Computed values

Q: What does DFT-r2SCAN give for a Zn atom (with a share of the trapped electrons; neighbours O at 1.97, 1.98 and 2.12 Å; nearest metal Zn at 2.49 Å; 1.86 Å from the defect) at an O vacancy (charge 0; the missing O was bonded to 1 Ga and 3 Zn; nearest metals Zn at 1.4 Å, Zn at 1.8 Å, Zn at 1.9 Å, Ga at 3.0 Å and Zn at 3.4 Å) in non-crystalline Ga-Zn oxide of metal composition Ga:Zn = 1:5 (remark: a learned potential made the glass; includes a lasting rearrangement of the glass)?
A: The defect-induced increase in the s-electron population of the atom's sphere is 0.06.

Q: What does DFT-r2SCAN give for a Ga atom (with a share of the trapped electrons; neighbours O at 1.84, 1.91 and 1.91 Å; nearest metal In at 2.64 Å; 1.71 Å from the defect) at an O vacancy with one H 2.2 Å away (charge -1; as H on metal; the missing O was bonded to 1 In, 1 Ga and 1 Zn; the metals nearest to the vacant site are In at 1.6 Å, Ga at 1.7 Å, Zn at 2.5 Å, Zn at 2.7 Å and Ga at 3.7 Å) in a-InGaZnO4 (remark: a learned potential made the glass; metals trap two of the electrons, and in HSE06 such forms are almost never as stable as charge +1)?
A: The defect-induced increase in the s-electron population of the atom's sphere is 0.07.

Q: What does DFT-r2SCAN give for a Zn atom (with a share of the trapped electrons; neighbours O at 2.09, 2.10 and 2.12 Å; nearest metal Zn at 2.61 Å; 1.65 Å from the defect) at an O vacancy holding one H (charge -1; as H on metal; the missing O was bonded to 4 Zn; nearest metals Zn at 1.6 Å, Zn at 1.6 Å, Zn at 1.8 Å, Zn at 2.1 Å and Zn at 3.3 Å) in non-crystalline In-Zn oxide of metal composition In:Zn = 1:2 (remark: a learned potential made the glass; it may ionize in a larger cell; metals trap two of the electrons, and in HSE06 such forms are almost never as stable as charge +1)?
A: The defect-induced increase in the s-electron population of the atom's sphere is 0.05.

Task: estimate the DFT-r2SCAN result for an In atom (with a share of the trapped electrons; neighbours O at 2.10, 2.14 and 2.15 Å; nearest metal Zn at 2.63 Å; 2.47 Å from the defect) at interstitial H (charge -1; as a hydroxyl; nearest metals Zn at 2.4 Å, In at 2.5 Å, Zn at 2.7 Å, In at 2.8 Å and In at 3.0 Å) in amorphous phase of In-Ga-Zn-O with 4:1:1 cation stoichiometry (remark: a learned potential made the glass; it may ionize in a larger cell; metals trap two of the electrons, and in HSE06 such forms are almost never as stable as charge +1).
Answer: defect-induced increase in the s-electron population of the atom's sphere 0.21